When the reaction EtI → I* + C2H5* (EtI = iodoethane) on amorphous HfO2 with 6.7 OH/nm² (simulation cell cross-section 1.19 nm²) is calculated with r2SCAN+rVV10 (remark: one patch of a glass that a learned potential made), the length of the new C-O bond in the product is 1.45 Å and the length of the new I-Hf bond in the product is 3.12 Å.

When the reaction O-H* + MoO2Cl2 → O-MoO2Cl* + HCl at a full inhibitor layer of 1,3-diisopropylimidazol-2-ylidene (bound by IiPr + H* → C9H17N2*; 0.7 per nm²) on amorphous SiO2 with 4.1 OH/nm² (cell footprint 1.45 nm², gas pressure set to 10 Pa) is calculated with transition-state theory on optB88-vdW//r2SCAN+rVV10 (remark: not checked against measurements; from a constrained structure, not a true saddle; one patch of a glass that a learned potential made; the slab has a lower form; with estimated vibrations), the Arrhenius activation energy of the reaction from the adsorbed state (400 °C) is 0.87 eV, the log10 of the rate constant of the reaction from the adsorbed state in s⁻¹ (400 °C) is 6.7 and the log10 of the reaction probability per collision (400 °C) is -0.5.